## gas-phase dissociative ionization e⁻ + tBuNH2 → CH3C(CH2)(CH3)NH2⁺ (rearranged) + H + 2 e⁻, parent molecule: tert-butylamine
PBE0-D3(BJ)//ωB97X-D3(BJ) results
thermochemical threshold energy at 0 K: 9.01 eV

## TiCl⁻ + H dissociation channel of electron attachment to an isolated TiHCl molecule
B2GP-PLYP-D3(BJ)//ωB97X-D3(BJ) results
remark: not checked against measurements
thermochemical threshold energy at 0 K: 1.61 eV

## the gas-phase ion-pair formation e⁻ + SiH2(OMe) → SiH2⁻ + OCH3⁺ (rearranged) + e⁻
B2GP-PLYP-D3(BJ)//ωB97X-D3(BJ) results
remark: not checked against measurements
thermochemical threshold energy at 0 K: 9.95 eV

## the gas-phase ion-pair formation e⁻ + LuBr3 → LuBr2⁺ + Br⁻ + e⁻
ωB97M-V//ωB97X-D3(BJ) results
remark: not checked against measurements
thermochemical threshold energy at 0 K: 8.17 eV

## electron-impact cracking of AlCl2(SH) gas to AlCl2⁺ + SH + 2e⁻
r²SCAN-D4//ωB97X-D3(BJ) results
remark: not checked against measurements
thermochemical threshold energy at 0 K: 11.81 eV

## electron-induced heterolytic cleavage AlCl3 → AlCl2⁺ + Cl⁻ in the gas phase
PBE0-D3(BJ)//ωB97X-D3(BJ) results
remark: not checked against measurements
thermochemical threshold energy at 0 K: 9.23 eV

## gas-phase dipolar dissociation e⁻ + GaH(AsH$_3$) → GaH⁻ + AsH$_3$⁺ + e⁻
CCSD(T)//ωB97X-D3(BJ) results
remark: not checked against measurements
thermochemical threshold energy at 0 K: 9.72 eV

## gas-phase dissociative ionization e⁻ + Hf(CH2tBu)Cl3 → Hf(CH2tBu)Cl2 + Cl⁺ + 2 e⁻
ωB97M-V//ωB97X-D3(BJ) results
remark: not checked against measurements
thermochemical threshold energy at 0 K: 18.39 eV

## the gas-phase dissociative electron attachment e⁻ + SnH(NH2)3 → Sn(NH2)3 + H⁻
r²SCAN-D4//ωB97X-D3(BJ) results
remark: not checked against measurements
thermochemical threshold energy at 0 K: 2.06 eV

## ionizing collision of an electron with a free BBrI$_2$ molecule producing BI$_2$ + Br⁺ + 2e
r²SCAN-D4//ωB97X-D3(BJ) results
remark: not checked against measurements
thermochemical threshold energy at 0 K: 15.86 eV

## gas-phase dipolar dissociation e⁻ + As(SiH$_3$)$_2$ → As(SiH$_3$)⁻ + SiH$_3$⁺ + e⁻
r²SCAN-D4//ωB97X-D3(BJ) results
remark: not checked against measurements
thermochemical threshold energy at 0 K: 9.33 eV

## the gas-phase dissociative ionization e⁻ + AlEtCl → AlEt + Cl⁺ + 2 e⁻
PBE0-D3(BJ)//ωB97X-D3(BJ) results
remark: not checked against measurements
thermochemical threshold energy at 0 K: 16.76 eV

## the gas-phase ion-pair formation e⁻ + NbO2(OH) → NbO2⁺ + OH⁻ + e⁻
r²SCAN-D4//ωB97X-D3(BJ) results
remark: not checked against measurements
thermochemical threshold energy at 0 K: 11.12 eV

## the gas-phase dissociative electron attachment e⁻ + ReH4 → ReH3 + H⁻
B2GP-PLYP-D3(BJ)//ωB97X-D3(BJ) results
remark: not checked against measurements; a ground state's spin is unsure
thermochemical threshold energy at 0 K: 2.29 eV

## gas-phase ion-pair dissociation e⁻ + ReO$_2$F → ReO$_2$⁺ + F⁻ + e⁻
ωB97M-V//ωB97X-D3(BJ) results
remark: not checked against measurements; a ground state's spin is unsure
thermochemical threshold energy at 0 K: 12.07 eV

## gas-phase dipolar dissociation e⁻ + RuBr(CO)$_3$ → RuBr(CO)$_2$⁻ + CO⁺ + e⁻
ωB97M-V//ωB97X-D3(BJ) results
remark: not checked against measurements; unsure, as CCSD(T) disagrees
thermochemical threshold energy at 0 K: 12.87 eV

## ionizing collision of an electron with a free FeBr$_2$(CO) molecule producing FeBr(CO) + Br⁺ + 2e
PBE0-D3(BJ)//ωB97X-D3(BJ) results
remark: not checked against measurements
thermochemical threshold energy at 0 K: 14.67 eV

## the gas-phase dissociative electron attachment e⁻ + CH2=C=O → CHCO + H⁻, parent molecule: ketene
ωB97M-V//ωB97X-D3(BJ) results
remark: not checked against measurements
thermochemical threshold energy at 0 K: 3.75 eV

## gas-phase ion-pair formation e⁻ + WEtCl5 → WCl5⁻ + C2H5⁺ + e⁻
r²SCAN-D4//ωB97X-D3(BJ) results
remark: not checked against measurements
thermochemical threshold energy at 0 K: 6.09 eV

## gas-phase dissociative ionization e⁻ + InMe3(NCMe) → InMe3⁺ + MeCN + 2 e⁻, NCMe: acetonitrile
r²SCAN-D4//ωB97X-D3(BJ) results
remark: not checked against measurements
thermochemical threshold energy at 0 K: 8.25 eV

## gas-phase dissociative ionization e⁻ + Mo(CO)3(PMe3) → Mo(CO)3⁺ + PMe3 + 2 e⁻
r²SCAN-D4//ωB97X-D3(BJ) results
remark: not checked against measurements
thermochemical threshold energy at 0 K: 10.00 eV

## gas-phase DEA reaction AlClI + e⁻ → AlI + Cl⁻
r²SCAN-D4//ωB97X-D3(BJ) results
remark: not checked against measurements
thermochemical threshold energy at 0 K: -0.17 eV

## PO⁻ + I dissociation channel of electron attachment to an isolated POI molecule
B2GP-PLYP-D3(BJ)//ωB97X-D3(BJ) results
remark: not checked against measurements
thermochemical threshold energy at 0 K: 1.23 eV

## gas-phase dissociative electron attachment e⁻ + Zr(NMe2)2(OH)2 → Zr(NMe2)2(OH)⁻ + OH
ωB97M-V//ωB97X-D3(BJ) results
remark: not checked against measurements
thermochemical threshold energy at 0 K: 5.30 eV